Q: What does HSE give for a (101)-oriented Hf₄CuGa surface (space group P4/mcc, no. 124) (film 6.1 angstroms in thickness)?
A: The calculated band gap is 0.00 eV.

Q: What does PBE0 give for Zr4Pt4SnGeSi2 (space group Pm)?
A: The calculated band gap is 2.20 eV.

Q: What does HSE give for Sc₃RhAl₃Sn₂ (space group P-62m, no. 189)?
A: The calculated band gap is 0.00 eV.

Q: What does WC give for Au₂Ag (space group Cmcm, no. 63)?
A: The calculated band gap is 0.00 eV.

Q: What does PBEsol+D3(BJ) give for a freestanding sheet of GaSBr (space group Pmn2₁, no. 31) (2-layer stack)?
A: The calculated band gap is 2.20 eV.

Q: What does HSE12 give for the (110) surface of NbV2Mo (space group P4/mmm) (6.5 Å film)?
A: The calculated band gap is 0.00 eV.

Q: What does r²SCAN give for a slab model of the (110) surface of iron tetraphosphide (≈9-Å-thick layer)?
A: The calculated band gap is 0.83 eV.

Task: estimate the HSE result for a (110)-oriented MgTaRh₂ surface (space group P4/mmm, no. 123) (film 8.6 angstroms in thickness).
Answer: calculated band gap 0.00 eV

Q: What does PBEsol+D3 give for calcium dihydride (space group Fm-3m, no. 225)?
A: The calculated band gap is 0.00 eV.

Q: What does HSE give for ordered Al₀.₄Ga₀.₆P₀.₄As₀.₆ (space group Cm, no. 8)?
A: The calculated band gap is 2.02 eV.

Task: estimate the HSE result for a (010)-oriented ordered PbS₀.₂₅Se₀.₂₅Te₀.₅ surface (space group C2/m, no. 12) (film 8.8 angstroms in thickness).
Answer: calculated band gap 1.65 eV

Task: estimate the GGA-PBEsol result for the (100) surface of Cu3Ge (space group I4/mmm) (11.0 Å film).
Answer: calculated band gap 0.00 eV

Q: What does AM05 give for Mg₂Ti₃In (space group Amm2, no. 38)?
A: The calculated band gap is 0.00 eV.

Task: estimate the HSE result for a (100) film of WAgCu (about 11 Å thick, with Au for the outermost Ag).
Answer: calculated band gap 0.00 eV

Q: What does HSE give for the (111) surface of Cs2CeI6 (space group Fm-3m) (6.8 Å film)?
A: The calculated band gap is 2.02 eV.

Q: What does HSE give for ordered In₀.₂₅Al₀.₅Ga₀.₂₅P₀.₇₅Sb₀.₂₅ (space group Pm, no. 6)?
A: The calculated band gap is 1.04 eV.